At the r2SCAN level, slip by [001] on (110) in NiAl (Pm-3m) (under 3% tensile strain along the plane's normal, counting the work against that constant stress) (remark: not checked against measurements) shows a γ<sub>us</sub> (normal relaxation only) of 1111 mJ/m², a fractional slip displacement at the energy maximum, relaxed only along the plane normal of 0.5 and a maximum restoring stress, relaxation along the plane normal only of 13.16 GPa.
At the PBEsol (partly with r2SCAN force constants) + T-matrix and Boltzmann transport level, Be on Si's site in 3C-SiC (F-43m) (charge -2, no free-carrier scattering) (remark: the same calculation in r2SCAN missed its lab check on dopants that give free carriers; the defect's scattering is probably a little low; the change in the bonds probably reaches beyond the atoms calculated) shows a critical defect concentration for a 10% drop in κ<sub>L</sub> at room temperature of 3e+19 cm^-3 and a critical defect concentration for a 50% drop in κ<sub>L</sub> at room temperature of 5.3e+20 cm^-3.
At the rev-vdW-DF2 level, C<sub>2</sub>H<sub>4</sub>* → 2 CH<sub>2</sub>* on Ni(111) (remark: this method missed its lab check) shows an E<sub>a</sub> from the adsorbed reactant of 0.94 eV and a transition-state energy relative to the gas-phase reactant of -0.16 eV.
At the vdW-DF2 level, AlCl3 on an otherwise clean Au(111) surface (coverage 0.86 per nm², intact) (remark: the same calculation in r2SCAN+rVV10 missed its lab check; the real surface's reconstruction is left out) shows an adsorption energy relative to ½ Al<sub>2</sub>Cl<sub>6</sub> of -0.24 eV.
At the r2SCAN level, Si on Zr's site next to interstitial H in monoclinic ZrO2 (P21/c) (charge -1, C1 symmetry, atom: the defect's H, with 1 Si as neighbours) shows a single-atom spring constant k<sub>max</sub> along the stiffest direction with all other atoms clamped of 26.2 eV/Å², a second-largest eigenvalue of the single-atom Hessian (all other atoms frozen) of 3.15 eV/Å², a smallest eigenvalue of the on-site force-constant matrix with all other atoms held fixed of 2.87 eV/Å² and a ΔZPE (H − D, harmonic approximation) of 80 meV.
According to HSE06 on r2SCAN geometries, a Zn atom (bonded to 3 O; 3.88 Å from the defect) at an O vacancy holding one H (charge -1; as H on metal; the missing O was bonded to 1 Ga and 2 Zn; nearest metals Zn at 1.6 Å, Ga at 1.7 Å, Zn at 2.1 Å, Zn at 2.8 Å and Zn at 3.7 Å) in a-InGaZnO<sub>4</sub> at a low density of 5.24 g/cm³ (remark: such values missed their lab check; a learned potential made the glass; it may ionize in a larger cell; metals trap two of the electrons, and in HSE06 such forms are almost never as stable as charge +1) has a nuclear quadrupole coupling constant C_Q of ⁶⁷Zn of 52.6 MHz.
According to PBEsol, oxygen-deficient ferroelectric o-phase Hf<sub>0.25</sub>Zr<sub>0.75</sub>O<sub>2</sub> (Pca2_1), uncompensated, O-site vacancy fraction 4.69% (stress-free, one quasi-random Zr24Hf8O61 cell) (remark: not checked against measurements) has a bulk modulus (Voigt–Reuss–Hill average) of 196 GPa and a Hill average of the shear modulus, μ<sub>H</sub> of 101 GPa.
At the HSE06 level, substitutional copper in diamond cubic silicon (Fd-3m, cubic) (charge 0, spin 1/2, about Cs symmetry, nucleus: Si with 1 Cu at 2.28 Å and 3 Si at 2.32 to 2.37 Å, 3.8 Å from the atom with the most spin) (remark: not the lowest state that a search found; not HSE06's ground state; may be spin-contaminated; sensitive to the k-mesh) shows a net spin within the atom's Voronoi cell of 0.113 electrons, a s-orbital spin population in the atom's PAW sphere of 0.008 electrons, a net p-electron spin within the atom's projector augmented-wave sphere of 0.044 electrons and a d-projected spin magnetization within the atom's PAW sphere of 0.002 electrons.